First-principles data

LaNiO2 (P4/mmm), at 10 GPa by vdW-DF-cx => net magnetization 0.0 μB/atom
LuAu4 (C2/m) by MACE-MPA-0 (machine-learned potential) => cell volume per atom 19 A^3/atom
Al4BP5 (I-4m2), on the lattice of Ga4BP5 by MACE-MPA-0 (machine-learned potential) => elastic modulus C$_{44}$ 60.13 GPa, ν$_{VRH}$ 0.309, longitudinal wave speed c$_L$ in a polycrystal 8.058 km/s, shear sound speed (polycrystalline) 4.238 km/s, Θ$_D$ (elastic) 530.5 K
FeMnNi$_2$ (Pmm2, #25) by MEAM (force field) => cell volume per atom 12 A^3/atom